DFT results

formula & space group & theory & remark & result \\
\hline
C7H14CuN4S2 & #4 & r2SCAN+rVV10 & - & K_0 14 GPa \\
Ba3 Bi1 N2 & #63 & r2SCAN+rVV10 & - & calculated smallest valence-to-conduction band separation at the same k-point 0.62 eV; calculated band gap including spin-orbit coupling 0.54 eV \\
F4 Na1 Tl1 & #123 & r2SCAN shifted to the HSE06 gap & - & optical absorption edge at 1 μm⁻¹ (direct transitions only) 4.64 eV; calculated E_onset − E_g 0.69 eV; optical absorption edge at 10 μm⁻¹ (direct transitions only) 4.94 eV; direct optical absorption coefficient α at λ = 589 nm 0.00 per μm; ideal solar cell efficiency for a 0.5 μm thick absorber with direct absorption only 0.0 % \\
F3 Fe1 K2 O4 S1 & #60 & r2SCAN+U & - & B/G ratio 1.99; P-wave velocity V_P 4.36 km/s; shear sound velocity 2.39 km/s; mean sound speed 2.67 km/s; T_D 322 K; minimum lattice thermal conductivity 0.84 W/m-K \\
YGaO3 & P63/mmc & r2SCAN shifted to the HSE06 gap & - & index of refraction at 589 nm for light polarized perpendicular to the c-axis 1.94; c-axis refractive index at 589 nm 1.92 \\
Ce2 Mn1 Na3 S6 & #12 & r2SCAN & - & local magnetic moment on Ce 0.59 μ_B; local magnetic moment on Mn 4.44 μ_B \\
K2 O2 S1 Si1 & #2 & r2SCAN & - & enthalpy of formation -2.1 eV atom⁻¹ \\
LuScO2 & R-3m & r2SCAN & - & Fermi-level DOS projected onto Lu 5d orbitals (per eV per Lu atom) 0.083; Fermi-level DOS projected onto Lu 4f orbitals (per eV per Lu atom) 0.001; Fermi-level DOS projected onto Sc 3d orbitals (per eV per Sc atom) 0.52; Fermi-level DOS projected onto O 2p orbitals (per eV per O atom) 0.014 \\
Ag1 K2 P1 & #63 & r2SCAN+rVV10 shifted to the HSE06 gap & - & long-wavelength refractive index 2.52; electronic contribution to the dielectric constant 6.34; index of refraction at 589 nm 3.08; long-wavelength birefringence 0.446; refractive-index anisotropy at 589 nm 0.968; optical absorption edge at 1 μm⁻¹ (direct transitions only) 2.20 eV \\
CaNi5Ga7 & Imm2 & r2SCAN & - & Ni 3d orbital occupancy per atom 8.9; centre of gravity of the occupied Ni 3d states with respect to the Fermi energy -2.00 eV; Ga 4s orbital occupancy per atom 1.1; centre of gravity of the occupied Ga 4s states with respect to the Fermi energy -6.76 eV; Ga 4p orbital occupancy per atom 2.3; centre of gravity of the occupied Ga 4p states with respect to the Fermi energy -3.97 eV \\
Tl2Np2TiS6 & C2/m & HSE06 & - & calculated energy band gap 0.7 eV \\
F6 Hf1 Rb2 & #164 & r2SCAN & - & average Bader volume per Rb atom 24.7 Å³; average Bader volume per Hf atom 9.7 Å³; average Bader volume per F atom 15.8 Å³ \\
Cl9 Cs3 Pb2 & #164 & r2SCAN+rVV10 & - & Cs 5p orbital occupancy per atom 6.0; centre of gravity of the occupied Cs 5p states with respect to the Fermi energy -7.35 eV; Pb 6s orbital occupancy per atom 1.6; centre of gravity of the occupied Pb 6s states with respect to the Fermi energy -7.38 eV; Pb 6p orbital occupancy per atom 1.6; Cl 3p orbital occupancy per atom 5.5 \\
FeIr5 & P4/mmm & r2SCAN & metallic, and in good metals electrons carry most of the heat & B/G ratio 1.64; P-wave velocity V_P 5.39 km/s; shear sound velocity 3.13 km/s; mean sound speed 3.47 km/s; T_D 430 K; minimum lattice thermal conductivity 1.1 W/m-K \\
Ru1 Zr2 & #139 & r2SCAN & - & density of states at the Fermi energy 0.91 per eV per atom \\
TiIr4Zn3 & I4/mmm & r2SCAN & - & absorptive part of the interband relative permittivity at 0.5 eV 29; absorptive part of the interband relative permittivity at 0.75 eV 13; absorptive part of the interband relative permittivity at 1 eV 11; absorptive part of the interband relative permittivity at 1.25 eV 16; absorptive part of the interband relative permittivity at 1.5 eV 20; absorptive part of the interband relative permittivity at 2 eV 22 \\